Simulation summary

ordered ZnS0.5Se0.5 in No. 160 was studied in LDA (remark: doubtful: it includes the strain energy of another functional's geometry), where its formation enthalpy equals -0.77 eV/atom.
intermetallic IrAl in No. 221 (in the NiAl lattice) was studied in PBEsol, where its C44 equals 222.8 GPa, its polycrystalline Poisson's ratio ν (Hill average) equals 0.322, its aggregate compressional wave velocity VP equals 6.572 km s⁻¹, its speed of sound (shear waves, polycrystal) equals 3.365 km s⁻¹ and its Debye characteristic temperature from elastic data equals 494.0 K.
barium gadolinium silver telluride (BaGdAgTe3) in No. 63 was studied in PBE+U, where its volume per atom equals 33.3 Å3/atom.
Na2RbS3 in Amm2 was studied in PET-MAD-S 1.6 (machine-learned potential), where its formation enthalpy equals -1.02 eV/atom.
PbCd2SSe2 in P-3m1 (+2.4% biaxial strain in the (0001) plane) was studied in WC (remark: without LO-TO splitting), where its ω_max(Γ) equals 206 cm-1.
Within PBEsol, ordered Ge0.625Si0.375 in No. 156 (-1.2% isotropic strain within the (0001) plane) is found to have a strain-induced change in total energy of 3.921 meV atom⁻¹ and a ⟨σ∥⟩ (tension positive) of -2.423 GPa.
ordered Cd0.5Zn0.5Te in No. 156 was studied in PBEsol+D3 (remark: without LO-TO splitting), where its ω_max(Γ) equals 194 cm-1.
wurtzite GaSb in No. 186 (-1% isotropic strain within the (10-10) plane) was studied in PET-OMAD-S (machine-learned potential), where its volume per atom equals 28.1 Å3/atom.